Computed values

Q: What does r2SCAN give for Rh2FeHf (Fm-3m)?
A: The spin-spiral energy gain over the lowest collinear state is 0.0 meV per magnetic atom, the magnitude of the spin-spiral wave vector q is 0 ° per nm, the spin-spiral turn angle between the closest neighbors that turn, measured from collinear alignment is 0.00 ° and the relative reduction in the energy cost of a spin twist due to competing magnetic couplings is 25 %.

Task: estimate the r2SCAN result for IrNiMnScY (P21/m).
Answer: maximum on-site magnetic moment 3.76 μ_B, μ_0M_s 0.00 T, magnitude of the spin polarization at the Fermi level 0.00 % and energy advantage of parallel spin alignment over the best alternative arrangement -83 meV per magnetic atom

Q: What does r2SCAN give for Fe2CuCsSe4 (P2)?
A: The mean atomic volume is 29.8 Å^3/atom.

Q: What does r2SCAN give for FeVHfC (I4mm)?
A: The shear modulus μ is 124 GPa and the Young's modulus is 300 GPa.

Q: What does r²SCAN+DMFT at 600 K with a fixed double counting, paramagnetic give for Ga4Co3 (R-3m)?
A: The Eg (DMFT, paramagnetic) is 0.0 eV, the DFT+DMFT mass enhancement factor is 1.39, the Sommerfeld coefficient γ per formula unit from DMFT is 16.0 mJ/(mol K²), the highest DMFT-calculated instantaneous local moment along the quantization axis is 1.39 μ_B and the largest long-lived local moment of the paramagnet along a single axis from dynamical mean-field theory is 0.18 μ_B.

Task: estimate the r²SCAN+U result for TiGeMoO6 (P-421m).
Answer: mass per unit volume 5.50 g/cc, decomposition energy (negative if stable) 28 meV/atom and density of states at the Fermi level 0.02 per eV per atom

Q: What does r2SCAN give for ZrSc3GeAs3 (Pm-3m)?
A: The mean atomic volume is 20.5 Å^3/atom.

Task: estimate the r2SCAN result for orthorhombic perovskite calcium iridate(301).
Answer: surface energy 1.49 J/m2

Task: estimate the r²SCAN+U result for V2ZnCuO6 (P1).
Answer: mass per unit volume 5.48 g/cc

Q: What does r2SCAN give for CuRu (Pmma)?
A: The net magnetization is 0.00 μB per atom.

Task: estimate the r²SCAN+rVV10 result for AgSbSe (Pnma).
Answer: mean atomic volume 28.9 Å^3/atom

Q: What does r²SCAN+rVV10 give for Cu2PdSb2 (P21/m)?
A: The mass per unit volume is 8.93 g/cc, the decomposition energy (negative if stable) is 70 meV/atom, the atomization energy per atom is 3.80 eV atom⁻¹ and the density of states at the Fermi level is 0.33 per eV per atom.